DFT results

Crystal & Symmetry & System & Theory & Remark & Result \\
\hline
wurtzite GaN & - & beryllium at the gallium position (Be$_{\mathrm{Ga}}$), charge 0, spin 1/2, about C3v symmetry, nucleus: Ga with 4 N at 1.93 to 1.95 Å, 1.94 Å from the atom with the most spin, mean of 3 alike & HSE & - & ⁶⁹Ga quadrupolar coupling constant C$_{Q}$ 14.0 MHz; η$_{EFG}$ 0.20; Voronoi spin population of the atom -0.005 electrons; integrated s spin density inside the atomic PAW sphere -0.005 electrons; p-projected spin magnetization within the atom's PAW sphere -0.011 electrons; integrated d spin density inside the atomic PAW sphere 0.009 electrons \\
CoO(s) & Fm-3m & etch reaction CoO(s) + 2 CH3COOH(g) → Co(CH3COO)2(g) + H2O(g) & r2SCAN+rVV10 & another spin state is close in energy & total reaction energy per atom removed 1.01 eV \\
α-cristobalite SiO2(101) with 4.9 single silanols per nm² & - & band of the O-H stretch of weakly hydrogen-bonded OH bonded to Si (2 modes per cell) at the reacting site before the step Zn-O-H* + HfCl4 → Zn-O-HfCl3* + HCl (earlier: ZnMe2 binds at O-H and loses Me as CH4, then H2O replaces the grafted group's Me with OH, releasing CH4), 1.6 nm² cell & GGA-PBEsol & - & average interatomic distance in the bonds that stretch 0.986 Å \\
product complex of the gas-phase silylation Cu(dmap)2 + Si2H6 → Cu(SiH3)(dmap) + SiH3OCH(CH2N(CH3)2)(CH3) & - & doublet; dmap: 1-dimethylamino-2-propoxide & ωB97X-D3(BJ) & - & S − ΣS(free reactants) at 298 K, 1 bar -166.1 J/(mol K); net Hirshfeld charge on the first reactant moiety 0.20 e; total spin population on the atoms of the first reactant 0.84 \\
N1 Ta1 & P$\bar{6}$m2 & free-standing 1.3 nm thick (0001) film, 9 atomic layers, both faces Ta-terminated, with 6.7 N atoms/nm² adsorbed in an ordered layer on the top face, 300 K, current along [11-20] & RPBE on rescaled r2SCAN geometries & not checked against measurements; a slightly lower magnetic state may exist & ballistic conductance normalised to width 7.49 G₀/nm; ballistic conductance normalised to cross-sectional area 0.443 ×10¹⁵ S/m²; per-area ballistic conductance ratio (G/A)/(G/A)_bulk 10.7; conductivity relative to bulk at the same constant relaxation time 9.49 \\
gas-phase protolysis MoHCp(CO)3 + CH3OH → MoH(CH3O)(CO)3 + CpH & - & - & transition-state theory with Eckart tunneling on ωB97M-V//ωB97X-D3(BJ) (ωB97X-V for some structures) & this method missed its lab check on rates & log10 of the per-collision reaction probability at 100 °C in the high-pressure limit -27.3; log10 of the per-collision reaction probability at 200 °C in the high-pressure limit -22.6; log10 of the per-collision reaction probability at 300 °C in the high-pressure limit -19.5; log10 of the per-collision reaction probability at 400 °C in the high-pressure limit -17.3 \\
diamond-cubic Ge & Fd-3m & Bi on Ge's site next to N on Ge's site, at the measured lattice, charge 0, C3v symmetry & r²SCAN & - & average distance between the defect N and its 3 neighbouring Ge atoms in a supercell of 64 lattice sites sampled at a single k-point 1.964 Å; total spin moment m$_{spin}$ 0 μB \\
a single Cu adatom on Mg(0001) & - & - & r2SCAN+rVV10 & the adatom is metastable, as it's lower once it enters or rearranges the surface & nearest Mg neighbor distance at the minimum-energy binding site 2.53 Å; z$_{ad}$ − z$_{top}$(clean) at the lowest-energy site 1.57 Å; size of the adatom's Hirshfeld spin moment at its lowest-energy binding site 0.00 μB \\
amorphous InGaZnO$_{4}$ with a low mass density of 5.53 g cm⁻³ & - & O atom (bonded to 1 In, 1 Ga and 2 Zn; 3.28 Å from the defect) at an O vacancy with one H 2.7 Å away (charge -1; as H on metal; the missing O was bonded to 2 In and 1 Zn; the metals nearest to the vacant site are Zn at 1.7 Å, In at 1.7 Å, In at 2.3 Å, Zn at 3.2 Å and In at 3.3 Å) & r²SCAN & such values missed their lab check; a learned potential made the glass; metals trap two of the electrons, and in HSE06 such forms are almost never as stable as charge +1 & ¹⁷O quadrupolar coupling constant C_Q 2.33 MHz; quadrupolar asymmetry 0.78 \\
CH$_{3}$I* → CH$_{3}$* + I* on Al/Cu-terminated θ-CuAl$_{2}$(101) & - & - & harmonic transition-state theory on rev-vdW-DF2 & this method missed its lab check on barriers & lg(k$_{fwd}$/s⁻¹) at 200 °C 6.2; lg(k$_{fwd}$/s⁻¹) at 300 °C 7.2; lg(k$_{fwd}$/s⁻¹) at 400 °C 8.0; lg(k$_{rev}$/s⁻¹) at 300 °C, site-normalised, unit coverages -7.3; log10 of the reaction probability per gas-surface collision at 300 °C -4.0 \\
reaction HI* + O* → OH* + I* on Mo(110) precovered with 10.7 O per nm² & - & 1.12 nm² cell & optB88-vdW//rev-vdW-DF2 & not checked against measurements; the layer has a lower arrangement that the search missed & Δ$_{r}$E for separately adsorbed species -1.21 eV \\
cleavage of the Ta–O bond by aqueous HF$_{2}$⁻ in the TaO(OH)$_{2}$-OTaO(OH)$_{2}$ cluster model of Ta$_{2}$O$_{5}$ & - & 2 further explicit waters, etchant at 1 mol/L, an alternative to the lowest path found, a path on which the metal first binds the new group & r2SCAN-D4/SMD//B3LYP-D4 & this method missed its lab check; the vibrations don't confirm a saddle; the metal has fewer neighbors than in many solids, so may react far more easily than its film; the metal may hold too few waters; ωB97M-V's barriers on metals are below measured ones; forms with a further bridge, which can be much lower, were left out & Gibbs free energy barrier at 25 °C (largest rise from the reactants or any preceding minimum) 60.1 kJ mol⁻¹ \\